Task: estimate the r2SCAN result for interstitial Al in ZnInGaO4 (R3m) (remark: the guest may have taken a host atom's site).
Answer: r<sub>min</sub>(Al–O), charge state q = +3 1.76 angstrom